Calculated properties

Within r²SCAN, a B–Mg defect pair (B(Si)–Mg(Si)) in β-trisilicon tetranitride is found to have a metastable transition level above valence band (0/-1) of 0.20 eV and a metastable transition level above valence band (-1/-2) of 0.74 eV.